1. CaZrSiO5 (C2/c, no. 15): r²SCAN mean Bader basin volume (Ca) 12.6 Å³, mean Bader basin volume (Zr) 9.9 Å³, mean Bader basin volume (Si) 2.8 Å³, mean Bader basin volume (O) 15.4 Å³
2. MnSbS2 (R-3m, no. 166): r²SCAN wavelength (dip in reflectance) 410 nm, reflectance (dip in reflectance) 40 %
3. K4OsO4 (I4/m): r²SCAN energy above hull 0.0 meV/atom, cohesive energy 4.02 eV/atom, density 4.18 g/cm³, formation energy with spin-orbit coupling -1.471 eV/atom
4. TiV2Sn (P42/mmc, no. 131): r²SCAN plasma frequency 1.73 eV, rms Fermi velocity 1.83 ×10⁵ m/s, resistivity times mean free path 33.3 ×10⁻¹⁶ Ω m², lowest plasma frequency 1.62 eV, highest plasma frequency 1.92 eV, resistivity times mean free path along best axis 29.2 ×10⁻¹⁶ Ω m²